AuLaO3 [No. 11], neutral lanthanum antisite on the gold site, 30 atoms per supercell, pure elements as reference
functional: r2SCAN+D4
remark: doubtful: it includes the strain energy of another functional's geometry
energy of formation: -6.82 eV

wurtzite gallium(III) phosphide [No. 186], tellurium-for-gallium substitution, 1 of 18 replaced
functional: DFT-r2SCAN
remark: doubtful: the moment doesn't fit the electron count, so bands are partly filled on this k-mesh
total spin magnetic moment of the cell: 0.745 Bohr magnetons
maximum site-projected spin moment: 0.142 Bohr magnetons